Simulation summary

With r²SCAN+SOC, we obtain for holes in cubic zinc nitride (remark: The undoped crystal's own electrons and holes change the coefficient by 10 μV/K or more up to 10¹⁹ per cm³ at 300 K, up to 10²⁰ at 600 K and up to 10²⁰ at 900 K, and the second set's often at heavier doping and lower temperature too. Those values, of which some even have their sign reversed, hang on the gap, and on giving electrons and holes the same relaxation time. r2SCAN usually makes a gap too narrow. HSE06 gives these bands a gap of 0.93 eV) a maximum S²σ/τ at 300 K of 19 ×10¹⁰ W/(m K² s), a maximum S²σ/τ at 600 K of 48 ×10¹⁰ W/(m K² s) and a maximum S²σ/τ at 900 K of 72 ×10¹⁰ W/(m K² s).
With HSE06+SOC, we obtain for holes in LaPdSb (P63/mmc) a maximum S²σ/τ at 300 K of 1.6 ×10¹⁰ W/(m K² s), a maximum S²σ/τ at 600 K of 4.3 ×10¹⁰ W/(m K² s) and a maximum S²σ/τ at 900 K of 8.4 ×10¹⁰ W/(m K² s).
Calculations on holes in h-tungsten(VI) oxide (P6/mmm, hexagonal) with r²SCAN+SOC (remark: The undoped crystal's own electrons and holes change the coefficient by 10 μV/K or more up to 10¹⁸ per cm³ at 600 K and up to 10¹⁹ at 900 K, and the second set's often at heavier doping and lower temperature too. Those values, of which some even have their sign reversed, hang on the gap, and on giving electrons and holes the same relaxation time. r2SCAN usually makes a gap too narrow. HSE06 gives these bands a gap of 1.68 eV) yield a maximum S²σ/τ at 300 K of 25 ×10¹⁰ W/(m K² s), a maximum S²σ/τ at 600 K of 49 ×10¹⁰ W/(m K² s) and a maximum S²σ/τ at 900 K of 67 ×10¹⁰ W/(m K² s).
Calculations on holes in Mg3Hf2TiN6 (C2/m) with r²SCAN+SOC (remark: The undoped crystal's own electrons and holes change the coefficient by 10 μV/K or more up to 10¹⁸ per cm³ at 900 K, and the second set's often at heavier doping and lower temperature too. Those values hang on the gap, and on giving electrons and holes the same relaxation time. r2SCAN usually makes a gap too narrow. HSE06 gives these bands a gap of 1.73 eV) yield a maximum PF/τ at 300 K with a Seebeck coefficient of at least 100 μV/K in magnitude of 14 ×10¹⁰ W/(m K² s).
With r²SCAN+SOC, we obtain for holes in tetradymite-type Sb2Te2Se (R-3m) (remark: The undoped crystal's own electrons and holes change the coefficient by 10 μV/K or more up to 10¹⁸ per cm³ at 300 K, up to 10¹⁹ at 600 K and up to 10²⁰ at 900 K, and the second set's often at heavier doping and lower temperature too. Those values hang on the gap, and on giving electrons and holes the same relaxation time. r2SCAN usually makes a gap too narrow. HSE06 gives these bands a gap of 0.03 eV) a maximum S²σ/τ at 300 K of 22 ×10¹⁰ W/(m K² s), a maximum S²σ/τ at 600 K of 51 ×10¹⁰ W/(m K² s) and a maximum S²σ/τ at 900 K of 81 ×10¹⁰ W/(m K² s).
Calculations on holes in BaGe2F6 (C2/c, monoclinic) with HSE06+SOC yield a maximum S²σ/τ at 300 K of 6.5 ×10¹⁰ W/(m K² s), a maximum S²σ/τ at 600 K of 11 ×10¹⁰ W/(m K² s) and a maximum S²σ/τ at 900 K of 13 ×10¹⁰ W/(m K² s).
Calculations on electrons in CdZn4Te5 (P3m1) with r²SCAN+SOC yield a maximum PF/τ at 300 K with a Seebeck coefficient of at least 100 μV/K in magnitude of 1.3 ×10¹⁰ W/(m K² s) and a maximum PF/τ at 600 K with a Seebeck coefficient of at least 100 μV/K in magnitude of 4.9 ×10¹⁰ W/(m K² s).
Calculations on holes in MgZnSnSe4 (I-4, tetragonal) with HSE06+SOC yield a maximum S²σ/τ at 300 K of 8.5 ×10¹⁰ W/(m K² s), a maximum S²σ/τ at 600 K of 28 ×10¹⁰ W/(m K² s) and a maximum S²σ/τ at 900 K of 48 ×10¹⁰ W/(m K² s).